PbSnS2 (space group P21/c), temperature: 600, bands: hse06, carriers: electrons, doping: 19
functional: perturbation theory (r²SCAN)
electronic permittivity, as AMSET was given it: 11.6

NaNbO$_{3}$ (space group R$\bar{3}$)
functional: r²SCANh
theoretical band gap: 5.4 eV
measured: NaNbO3 (Pbcm): band gap = 3.48 eV

TiPt6Sn (space group I4/mmm)
functional: anisotropic Eliashberg theory in r²SCAN
superconducting temperature by anisotropic Eliashberg theory in r2SCAN: 0.0 K

GeO$_{4}$Ru (space group Cmmm), temperature: 300, mass of: O, mass: 8.0
functional: Boltzmann equation in r²SCAN, with O's mass set to 8
remark: without scattering by spins
lattice thermal conductivity along b at 300 K by the Boltzmann equation in r2SCAN, with one element's mass changed: 61.58 W/(m K)
lattice thermal conductivity along c at 300 K by the Boltzmann equation in r2SCAN, with one element's mass changed: 91.95 W/(m K)

Ba$_{2}$HfTe$_{4}$ (space group Pbam), (011) slab
functional: r²SCAN+rVV10
surface energy: 0.4 J/m²

ScAl16N17 (space group Cmc21)
functional: r2SCAN
remark: without LO-TO splitting
highest zone-center phonon: 910 cm⁻¹

Sb2Te3 (space group Pnma), temperature: 300
functional: Boltzmann equation in PET-MAD, on a structure that the potential relaxed and DFT didn't
mean lattice thermal conductivity at 300 K by the Boltzmann equation in a learned potential: 0.86 W/(m K)
lattice thermal conductivity in its best direction at 300 K by the Boltzmann equation in a learned potential: 1.62 W/(m K)
lattice thermal conductivity in its worst direction at 300 K by the Boltzmann equation in a learned potential: 0.29 W/(m K)
ratio of the best direction's lattice thermal conductivity to the worst's at 300 K by the Boltzmann equation in a learned potential: 5.49
mean lattice thermal conductivity with one isotope of each element at 300 K by the Boltzmann equation in a learned potential: 0.87 W/(m K)
mean width of the phonons, as a share of their frequency, at 300 K by the Boltzmann equation in a learned potential: 3.61 %
measured: Sb2Te3 (R-3m): thermal conductivity = 0.024 W/(cm K) (298 K, lattice part)

tetragonal CoCu5AgBe3 (space group P4mm, tetragonal), spin-orbit: if heavy
functional: r2SCAN
logarithmic mean energy of the phonons that couple: 22.0 meV
product of λ and the phonons' mean square energy in r2SCAN, with any correction for spin-orbit coupling: 238 meV²